Calculated properties

compound	symmetry	case	method	lattice thermal conductivity [W/(m K)]	isotopically pure lattice thermal conductivity [W/(m K)]	lattice thermal conductivity in 100 nm grains [W/(m K)]	lattice thermal diffusivity [mm²/s]	isochoric heat capacity [MJ/(m³ K)]	heat capacity weighted anharmonic linewidth percent of frequency
MnZrSe3	P2_1/m	temp. 300 K	r2SCAN+rVV10	1.8	1.8	1.4	1.0	1.70	2.9